PBEsol ΔSCF on r2SCAN+rVV10 geometries run on F-terminated m-HfO₂(1̄11) (18.3 F nm⁻²), surface Hf atom (bonded to 4 F and 4 O; 2.2 Å below the adsorbate-free surface's top heavy atom) beside intact adsorbed ZnEt2, adsorbed at an areal density of 0.76/nm² (remark: its lab check passed, but had no case like this; the surface is metastable, as it has a lower form; its calibration, in a metal, may not carry over; a bond of the surface opens; less sure, as electrons probably drifted into a level that the hole pulls down; less sure for a transition metal in a compound) finished: binding energy Eb of the hafnium 4f7/2 level with respect to the vacuum level of the surface without adsorbates (calibrated to one measured line) = 24.21 eV